Calculated properties

At the r²SCAN level, Al<sub>6</sub>GaK (R-3m) shows a shear modulus of 23 GPa and a Young's modulus of 60 GPa.